1. ZnPd<sub>2</sub>Si<sub>2</sub> (zinc palladium silicide) (C2/m): r²SCAN density of states within about 0.4 eV of the Fermi energy 0.286 states/eV per atom, largest normal-mode wavenumber at the simulation cell's Brillouin-zone center 381.0 1/cm
2. Ni5PtCo2 (I4/mmm): GGA-PBEsol density of states within about 0.4 eV of the Fermi energy 1.363 states/eV per atom, spin polarization near the Fermi level -68.35 %, shear modulus (VRH average) 114.1 GPa, VRH Young's modulus 294.5 GPa, largest normal-mode wavenumber at the simulation cell's Brillouin-zone center 302.2 1/cm, largest on-site spin moment 1.741 Bohr magnetons
3. WHfMo2S8 (P-6m2): LDA+SOC density of states within about 0.4 eV of the Fermi energy 0.119 states/eV per atom
4. Ge<sub>7</sub>PbSiSn (Cm): LDA+SOC density of states within about 0.4 eV of the Fermi energy 0.097 states/eV per atom
5. CuWSe4 (P2/c): LDA density of states within about 0.4 eV of the Fermi energy 0.579 states/eV per atom
6. Mg<sub>3</sub>Y<sub>6</sub>Al<sub>2</sub>In intermetallic (Immm), [010]–[001] shear strain: +1.5%: WC density of states within about 0.4 eV of the Fermi energy 0.649 states/eV per atom
7. Sn<sub>2</sub>C (tin carbide) (I-4m2): GGA-PBEsol density of states within about 0.4 eV of the Fermi energy 0.343 states/eV per atom, largest normal-mode wavenumber at the simulation cell's Brillouin-zone center 627.1 1/cm
8. Pt<sub>2</sub>Ni<sub>4</sub>AlGe<sub>5</sub> (platinum nickel aluminum germanide) (I4/mmm): r²SCAN density of states within about 0.4 eV of the Fermi energy 0.404 states/eV per atom
9. Al<sub>3</sub>CHf<sub>6</sub>N<sub>2</sub> (C2/m): r²SCAN density of states within about 0.4 eV of the Fermi energy 0.291 states/eV per atom
10. rock-salt TaC (Fm-3m): TM density of states within about 0.4 eV of the Fermi energy 0.309 states/eV per atom
11. BiSb<sub>3</sub>Sc<sub>4</sub>Se<sub>4</sub> (I4mm): optB88-vdW density of states within about 0.4 eV of the Fermi energy 0.484 states/eV per atom
12. Ba3Hf2TiP6 (C2/m): HSE06 density of states within about 0.4 eV of the Fermi energy 0.121 states/eV per atom, largest normal-mode wavenumber at the simulation cell's Brillouin-zone center 324.0 1/cm, E<sub>mix</sub> (ref. BaTiP<sub>2</sub> and BaHfP<sub>2</sub>, both R-3m) 9.493 meV/atom
13. MgHgIrCu<sub>3</sub> intermetallic (R3m): HISS density of states within about 0.4 eV of the Fermi energy 0.284 states/eV per atom, E<sub>mix</sub> (ref. Mg<sub>2</sub>IrCu<sub>3</sub> and Hg<sub>2</sub>IrCu<sub>3</sub>, both R-3m) -37.04 meV/atom
14. C<sub>4</sub>Ge<sub>7</sub>Sn (C2): r²SCAN density of states within about 0.4 eV of the Fermi energy 0.210 states/eV per atom, largest normal-mode wavenumber at the simulation cell's Brillouin-zone center 667.9 1/cm
15. Zr3ScAg4Ga4 (C2/m): GGA-PBEsol density of states within about 0.4 eV of the Fermi energy 0.662 states/eV per atom, shear modulus (VRH average) 55.20 GPa, VRH Young's modulus 142.3 GPa, largest normal-mode wavenumber at the simulation cell's Brillouin-zone center 241.1 1/cm, E<sub>mix</sub> (ref. ScAgGa and ZrAgGa, both P63/mmc) -1.933 meV/atom, ν (Hill average) 0.289
16. monteponite (CdO): rVV10 density of states within about 0.4 eV of the Fermi energy 0.337 states/eV per atom, largest normal-mode wavenumber at the simulation cell's Brillouin-zone center 368.4 1/cm
17. Ti2CoN (Cmcm): HSE06 density of states within about 0.4 eV of the Fermi energy 0.488 states/eV per atom, largest normal-mode wavenumber at the simulation cell's Brillouin-zone center 595.6 1/cm
18. AgMg5 (P-62m): LDA density of states within about 0.4 eV of the Fermi energy 0.274 states/eV per atom
19. GeSiSrZn<sub>2</sub> (Fmm2): SOGGA density of states within about 0.4 eV of the Fermi energy 0.227 states/eV per atom
20. Cr<sub>3</sub>Pd<sub>2</sub> intermetallic (Fmmm): GGA-PBEsol density of states within about 0.4 eV of the Fermi energy 1.066 states/eV per atom
21. CrCu<sub>3</sub> intermetallic (Pm-3m): OFR2 density of states within about 0.4 eV of the Fermi energy 0.443 states/eV per atom, largest on-site spin moment 3.517 Bohr magnetons
22. Cs<sub>2</sub>HgBr (cesium mercury bromide) (Cmcm): HSEsol density of states within about 0.4 eV of the Fermi energy 0.379 states/eV per atom
23. Ta<sub>2</sub>WSnTe<sub>8</sub> (tantalum tungsten tin telluride) (P3m1): HSE06 density of states within about 0.4 eV of the Fermi energy 0.461 states/eV per atom
24. rock salt AsIn (Fm-3m): HSE06 density of states within about 0.4 eV of the Fermi energy 0.404 states/eV per atom, largest normal-mode wavenumber at the simulation cell's Brillouin-zone center 180.0 1/cm